Simulation summary

We ran rev-vdW-DF2 on the band of the O-H stretch of weakly hydrogen-bonded OH bonded to Si and Zn (one mode per cell) at the reacting site before the step Zn-O-H* + HfCl4 → Zn-O-HfCl3* + HCl (earlier: ZnMe2 binds at O-H and loses Me as CH4, then H2O replaces the grafted group's Me with OH, releasing CH4) on OH-terminated α-cristobalite SiO2(101) with 4.9 single Si-OH groups per nm² (computational cell 1.6 nm² in area) (remark: not checked against measurements) and found that its per-cell infrared absorption intensity for light polarized normal to the surface is 0.3 km/mol. We ran LDA on PbTiO3 perovskite ((111) thin film under -2% biaxial strain, SG Cm, pseudocubic a ≤ b ≤ c, monodomain at 0 K, strain held fixed) (remark: the same calculation in r2SCAN+rVV10 missed its lab check; functionals give different space groups; the cell is polar, so this may be a frozen ferroelectric's response; one mode may be slightly unstable) and found that its smallest principal static dielectric constant εs,min is 47.9, its intermediate principal static dielectric constant is 247 and its static dielectric constant εs (largest principal component) is 254. When subsurface interstitial N under the Si-terminated NbSi2(10-12) surface (1.0 N atoms/nm², most stable site 2.15 to 4.3 Å deep) is calculated with rev-vdW-DF2, the ν_min(N) (lowest of 3 modes, fixed host) is 380 cm⁻¹, the middle of the three vibrational frequencies of N (host atoms fixed) is 647 cm⁻¹ and the N vibrational frequency (highest of three modes, frozen lattice) is 755 cm⁻¹. We ran rev-vdW-DF2 on the band of the Si-O stretch of O bonded to three Al and Si (mixed with the symmetric Al-O stretch of O bonded to three Al and Si; one mode per cell) at the reacting site after the step SiMe2(NMe2)2 → SiMe2(NMe2)* + NMe2* on adsorbate-free α-Al2O3(0001) (computational cell 1.4 nm² in area) (remark: not checked against measurements; other bonds also changed, which the equation doesn't show; the product may have lower forms) and found that its per-cell infrared absorption intensity for light polarized normal to the surface is 91 km/mol. When an Y-on-Hf substitution next to a F-on-O substitution in HfZrO4 [Pc] (polar orthorhombic, layer-by-layer Hf/Zr ordering on (001), defect charge -2, O site (nearest neighbors: 2 Zr at 2.04–2.16 Å, 1 Hf at 2.13 Å)) is calculated with r2SCAN, the Bader effective charge of an individual O atom at a distance of 3.3 Å from the defect center is -1.34 e, the Bader effective charge of an individual O atom at a distance of 3.4 Å from the defect center is -1.35 e, the Bader effective charge of an individual O atom at a distance of 3.5 Å from the defect center is -1.35 e, the Bader effective charge of an individual O atom at a distance of 3.7 Å from the defect center is -1.32 e, the Bader effective charge of an individual O atom at a distance of 3.8 Å from the defect center is -1.34 e and the Bader effective charge of an individual Zr atom at a distance of 4.3 Å from the defect center is 2.65 e. When the band of the Hf-Cl stretch of Cl bonded to Hf (one mode per cell) at the reacting site after the step HfCl4 → HfCl3* + Cl* on clean W(110) surface (computational cell 1.1 nm² in area) is calculated with PBEsol (remark: the product may have lower forms), the d_avg of the bonds involved in the stretching mode is 2.329 angstrom. When a Ti-on-Al substitution next to a Sc-on-Al substitution in AlN (charge -1, spin 1, about Cs symmetry, nucleus: Al with 4 N at 1.85 to 1.92 Å, 3.27 Å from the atom with the most spin, mean of 2 alike) is calculated with r²SCAN on HSE06 geometries (remark: the isotropic part lacks core polarization), the a_iso(²⁷Al) is 2.84 MHz and the ²⁷Al anisotropic hyperfine constant b (A∥ = a + 2b) is 0.31 MHz. We ran LAK on r²SCAN geometries on an In atom (bonded to 4 O; to 5 O without the defect; 2.41 Å from the defect) at an O vacancy (charge +2; the missing O was bonded to 2 In and 2 Zn; nearest metals Zn at 2.3 Å, In at 2.4 Å, In at 2.4 Å, Zn at 2.7 Å and In at 3.8 Å) in amorphous In-Zn oxide (In:Zn = 5:1) (remark: such values missed their lab check, which had only other elements; a learned potential made the glass) and found that its ¹¹⁵In quadrupolar coupling constant C_Q is 162 MHz. When the aqueous cleavage of the Si-N bond of Si(NHSiH3)2(NH2)-NHSiH3 (a cluster model of silicon nitride) by two HF (3 further explicit waters, etchant at 1 mol/L, its parts already together, associative path) is calculated with ωB97M-V/C-PCM//B3LYP-D4 (remark: this method missed its lab check; the change with temperature is unreliable; ωB97M-V's Si-N barriers are far below those from measured etch rates), the log10 of the Eyring rate constant per bond (s⁻¹) at 80 °C and 1 M preassociated etchant is 7.4. We ran r²SCAN+rVV10//rev-vdW-DF2 on BH2/Rh(211) precovered with hfac at a density of 1.7 nm⁻² (1.78 nm² cell, hfac: hexafluoroacetylacetonate) (remark: the same calculation in rev-vdW-DF2 missed its lab check on clean surfaces; the layer has a lower arrangement that the search missed; the search may have missed a lower arrangement of the layer; the slab's lower magnetic state isn't used) and found that its formation energy referenced to gas-phase BH3 and H2 is -2.73 eV. When an O atom (bonded to 1 Ga and 2 Zn; 2.36 Å from the defect) at interstitial H (charge -1; as a hydroxyl; nearest metals Zn at 2.4 Å, Zn at 2.4 Å, Zn at 2.6 Å, Zn at 2.7 Å and Zn at 3.2 Å) in amorphous Ga-Zn oxide (Ga:Zn = 1:1) is calculated with HSE06 on r²SCAN geometries (remark: such values missed their lab check; a learned potential made the glass; metals trap two of the electrons; includes a lasting rearrangement of the glass), the ¹⁷O quadrupole coupling C_Q (eQV_zz/h) is 4.78 MHz. When the elementary step CH3CH2OH* → CH3CH2O* + H* on Cl-covered Mo(110) with 8.9 preadsorbed Cl atoms per nm² (slab area 1.12 × 10⁻¹⁴ cm² per cell) is calculated with RPBE//rev-vdW-DF2 (remark: it binds differently on the clean surface), the TS energy shift, covered minus clean surface, gas-referenced is 1.75 eV. We ran LAK ΔSCF on r²SCAN geometries on the metal atom (of those within 4 Å) whose 1s level changes most at interstitial H (charge +1) in In-Ga-Zn oxide (amorphous, 3:1:1 metal atomic ratio) (remark: not checked against measurements; a learned potential made the glass; some sites include a lasting rearrangement of the glass) and found that its 1σ spread of the Zn 2p core-level binding-energy shift over 6 sites where that atom is Zn is 0.08 eV. We ran HSE06 on r²SCAN geometries on Cl-doped ZnSe (F-43m, 6.25% of Se sites substituted, 1.4×10²¹ cm⁻³) (without spin-orbit coupling, periodic arrangement of neutral dopant atoms, undoped bulk r2SCAN cell dimensions) (remark: not checked against measurements) and found that its Fermi level relative to the conduction band minimum in the rigid-band model of the undoped host with the same number of electrons is 1.405 eV and its density of states at the Fermi energy for a rigid-band model of the pristine host with equal electron density is 5.7e+21 per eV per cm³. We ran r2SCAN on an O atom (bonded to 1 In and 3 Ga; 3.13 Å from the defect) at interstitial H (charge +1; as a hydroxyl; nearest metals Ga at 2.4 Å, Ga at 2.5 Å, Ga at 2.5 Å, Zn at 2.6 Å and In at 3.1 Å) in amorphous In-Ga-Zn oxide (In:Ga:Zn = 1:3:2) (remark: not checked against measurements; a learned potential made the glass; without the cell's charged background, about 0.2 eV higher per unit of positive charge; with the core hole its sign may differ) and found that its ΔEB(O 1s, initial state) with respect to the pristine-film O average is 0.48 eV and its initial-state ΔBE(O 1s) vs. the same atom without the defect is 0.44 eV. We ran RPBE ΔSCF on r²SCAN+rVV10 geometries on a Cl atom (in Cl2Si; bonded to Si, and to Ti of the surface; one of 2 alike) of the adsorbed product of the step SiCl3* → SiCl2* + Cl* (earlier: Si2Cl6 dissociates at its bond to SiCl3; SiCl3 = trichlorosilyl) on bare TiN (100) substrate (adsorption density 0.86 nm⁻²) (remark: its lab check passed, but had no case like this; the program warned about the relaxation's electronic state; the product may have lower forms) and found that its Cl 2p3/2 binding energy (referenced to the Fermi level, calibrated to one measured line) is 199.73 eV.